First-principles data

Formula & Symmetry & System & Theory & Remark & Result \\
\hline
HgMg2Te3 & Imm2 & - & DFT (PBEsol) & doubtful & ε∞ (isotropic average) 7.612; n∞ (orientational average) 2.759 \\
Cr8Al & C2/m & - & DFT (r2SCAN) & doubtful: the reference from which the result counts may be unsound & ΔHf 0.22 eV atom⁻¹ \\
cubic CaSiO3 perovskite & Pm-3m & -2.25% biaxial strain in the (001) plane & DFT (r2SCAN) & - & strain energy Es 13.36 meV per atom; avg. in-plane stress (+ = tension) -10.41 GPa \\
AsSb5 & Cm & -2.4% biaxial strain in the (001) plane, other dimensions held & r2SCAN+D3(BJ) & - & electronic DOS in a window of about ±0.2 eV centered on the Fermi energy 0.089 states/eV per atom; strain energy Es 8.874 meV per atom; avg. in-plane stress (+ = tension) -1.929 GPa \\